DFT results

We ran r2SCAN on a Zn atom (bonded to 4 O; 3.31 Å from the defect) at an O vacancy (charge 0; the missing O was bonded to 2 Ga and 1 Zn; nearest metals In at 2.1 Å, Zn at 2.1 Å, Ga at 2.2 Å, Ga at 2.9 Å and In at 3.2 Å) in amorphous InGaZnO4 (remark: such values missed their lab check; a learned potential made the glass) and found that its nuclear quadrupole coupling constant C_Q of ⁶⁷Zn is 24.0 MHz and its EFG asymmetry parameter η is 0.82.